First-principles data

## Co in Fm-3m, (111) surface, sites: 1
RPA, on RPBE's structures results
ΔE_F* (RPA): -0.10 eV

## TiGeSe in P4/nmm
r2SCAN results
net magnetization: 0.00 Bohr magnetons per atom

## Mg2CoTa2O8 in C2/c
r2SCAN+U results
cell volume per atom: 12.3 Å3/atom

## LiRh2Si2 in P4/mbm, (100) surface plane
PBEsol results
γ_surf: 1.54 J/m^2

## BaPdSn3 in I4mm, (100) surface
r2SCAN results
γ_surf: 0.62 J/m^2

## Bi3TaO7 in P-1
HSE06 results
calculated electronic band gap: 3.73 eV

## double perovskite Gd2MgIrO6
r2SCAN results
weight fraction released as O2 in the first step: 5.1 %

## Sc2Al in P6_3/mmc, (21-30) surface plane
r2SCAN+rVV10 results
workfunction: 3.73 eV